Simulation summary

Crystal; Space group; System; Functional; Remark; Result
Sr3Pt3Si; Pmmn; -; DFT (r2SCAN); -; "middle principal plasma frequency normalised by the highest 0.94; planar-surface α_s 48 %; luminous transmittance in daylight (10 nm film) 36 %; plasmonic quality factor −ε_1/ε_2 at 633 nm 0.20; reflectance R at λ = 633 nm 51 %; reflectance difference between polarizations at 633 nm 13 points"
CrTaO4; I41md; -; r²SCAN+U; with a line 92% as strong at 414 cm⁻¹; frequency of the most intense IR-active mode 530 1/cm
HfWO4; #141; -; Boltzmann equation in r²SCAN+U; without scattering by spins; "lattice thermal conductivity anisotropy κ_max/κ_min at room temperature (r2SCAN+U) 1.04; lowest directional κ_L at room temperature (r²SCAN+U) 14.62 W/(m·K); κ_l,avg (300 K, phonon BTE, r2SCAN+U) 15.01 W/(m·K)"
NbPd7; #139; (116) slab; DFT (r2SCAN); -; surface energy σ 1.78 J/m2
BaLaNb2O6; Cmmm; -; DFT (r2SCAN); the magnetic order is undecided; "maximum magnetic moment on an individual atom 0.26 μ_B; J_s 0.00 T; absolute value of the spin polarization at E_F 0.00 %; energy gain of the FM state over the most stable alternative spin configuration -2 meV per magnetic atom"
Al5P3Se3; #8; (13-1) slab; DFT (r2SCAN); -; surface energy σ 0.86 J/m2
GeSiO4; #152; -; DD-RSH-CAM with spin-orbit coupling; -; calculated E_gap 9.34 eV
YMoB3; #11; -; DFT (r2SCAN); -; bulk modulus 204 GPa